Calculated properties

Formula & Symmetry & Functional & Result & observed \\
\hline
cubic Co2 Hf1 Zn1 & No. 225 & r2SCAN & average spin moment per Co atom including induced moments 0.75 Bohr magnetons & - \\
tetragonal B2 Nb3 Ru5 & No. 127 & r2SCAN & minimum Ru–B interatomic distance 2.18 angstrom; minimum Nb–Ru interatomic distance 2.63 angstrom; minimum Nb–B interatomic distance 2.69 angstrom & - \\
monoclinic B1 Ge1 Ir3 & No. 11 & r2SCAN & minimum Ir–B interatomic distance 2.16 angstrom; minimum Ir–Ge interatomic distance 2.51 angstrom & - \\
orthorhombic SiS2 & - & r²SCAN+rVV10 & rigidity modulus 8.2 GPa; Young's modulus of elasticity 21.1 GPa; Poisson's ratio (μ) 0.29; theoretical density 2.10 g cm⁻³; bulk modulus of elasticity 12.2 GPa; universal anisotropy index A^U 23 & density = 2.04 g/cm³ (orthorhombic) \\
triclinic Cr2 Ni1 O24 P6 V3 & No. 1 & r²SCAN+U & bulk modulus B_0 157 GPa & - \\
tetragonal F8 La1 Li2 Pu1 & No. 82 & r2SCAN & magnitude of the spin contribution to the plutonium magnetic moment in the presence of SOC 4.33 Bohr magnetons; net spin moment with SOC 4.88 μB per formula unit & - \\
Y2PbAt2 & R-3m & r²SCAN+rVV10 & number of electrons in occupied 6p states per At atom 5.2; centre of gravity of the occupied At 6p states with respect to the top of the valence band -3.66 eV & - \\
monoclinic Ag1 Pd1 & No. 12 & r2SCAN & ε_2 at 0.5 eV excluding the intraband (Drude) term 30; ε_2 at 0.75 eV excluding the intraband (Drude) term 28; ε_2 at 1 eV excluding the intraband (Drude) term 25; ε_2 at 1.25 eV excluding the intraband (Drude) term 22; ε_2 at 1.5 eV excluding the intraband (Drude) term 24; ε_2 at 2 eV excluding the intraband (Drude) term 16 & - \\
tetragonal Al3 Pd12 V1 & No. 123 & r2SCAN & density of states at the Fermi level 0.67 per eV per atom & - \\
K4CeSm3S8 & R-3m & r²SCAN+rVV10 & V/N 27.0 Å3/atom & - \\
Nb4MoS10 & R3m & r²SCAN+rVV10 & logarithmic volume derivative of the magnetic moment 0.40; bulk modulus of elasticity 38.8 GPa & - \\
hexagonal Ag6 Ba2 La1 & No. 191 & r2SCAN & average partial charge on barium by Bader partitioning 1.24 e; average partial charge on lanthanum by Bader partitioning 1.53 e; average partial charge on silver by Bader partitioning -0.67 e & - \\